(201) Na2Ba2B10O17(OH)2 surface (C2, No. 5), half a layer of Na2O2 termination above B, from the bulk band edges by r2SCAN -> ionization potential 6.31 eV
(11-20) Te surface (R-3, No. 148), Te termination above Te and Te, from the bulk band edges by r2SCAN+rVV10 -> ionization potential 4.96 eV [experiment: Te (P3121): ionisation energy = 4.9 eV (sum of gap and electron affinity)]
Sr5Ti2N6 (C2/c, No. 15), S-on-N substitution, site 8f at 0.21 0.1 0.43, in the growth that favours it most by r2SCAN with HSE06 band edges (remark: further charges may be stable) -> E_form (EF at midgap) 1.46 eV
(001) Ba6Ge5N2 surface (Pmmn, No. 59), 2 Ba termination above Ge by r2SCAN -> azimuthally averaged tensile surface stress 0.8 N/m
In2Se2S (C2/m, No. 12), H at an interstitial site by HSE06 (remark: The perfect crystal gains by a distortion that a defect or a carrier set off in another calculation, so it is probably unstable at 0 K, and these numbers are for the undistorted form) -> (1+/1-) thermodynamic transition level above the valence band edge 1.86 eV, (1+/1-) thermodynamic transition level below the conduction band edge 0.13 eV
V3Ge0.75Al0.25 (Pm-3n, No. 223), configurationally random alloy by r2SCAN -> formation enthalpy -0.33 eV/atom
(10-11) Zr4O surface (R-3, No. 148), half a layer of O termination above Zr, Zr, Zr and O by r2SCAN -> outward displacement of the outermost O atoms relative to the slab centre -0.17 Å
B2 InTe by r2SCAN+rVV10 -> formation enthalpy -0.12 eV/atom [experiment: InTe (I4/mcm): formation enthalpy = -17.2 kcal/mol (298 K)]
SiO2 (I-42d), N on O's site by r2SCAN with HSE06 band edges -> photoluminescence linewidth at 300 K for recombination of a valence-band hole with the defect in charge state -1 0.87 eV
PdV2Se2S4 (C2/m) by r2SCAN+rVV10 -> layer thickness z_max − z_min from atomic coordinates 3.40 Å, center-to-center distance between adjacent layers in the bulk 5.90 Å, minimum interatomic separation between neighbouring layers 3.46 Å
Ag2TeBr6 (R-3, No. 148) by r2SCAN+rVV10 -> energy above the hull (EAH) 3 meV atom⁻¹, cohesive energy of the solid 2.38 eV/atom, ρ 5.23 g/cm3, ΔEf with SOC -0.404 eV/atom
ZnTaO3F (P-1, No. 2), Li-on-Zn substitution by HSE06 (remark: further charges may be stable) -> (0/1-) thermodynamic transition level above the valence band edge 1.05 eV, (0/1-) thermodynamic transition level below the conduction band edge 4.92 eV
LuNbO4 (P2/c, No. 13), missing O atom, site 4g at 0.26 0.44 0.98 by r2SCAN with HSE06 band edges (remark: further charges may be stable) -> photoluminescence linewidth at 300 K for recombination of a valence-band hole with the defect in charge state +1 0.72 eV
Ca2Ge3O8 (C2/m, No. 12), Ca-on-Ge antisite defect, site 4h at 0 0.26 0.5 by r2SCAN with HSE06 band edges (remark: further charges may be stable) -> FWHM at 300 K of the luminescence from electron capture by a centre of charge -1 0.75 eV
Cr2F5 (C2/c) by r2SCAN+U -> formation enthalpy -2.89 eV/atom
monoclinic HfO2 (P21/c, No. 14), N–Ca defect pair (N_{O}–Ca_{Hf}) by HSE06 (remark: the host may rearrange around Ca_Hf–N_O(+4); Ca_Hf–N_O(+4) may not be converged) -> net magnetic moment of the defect with charge +4 1 μB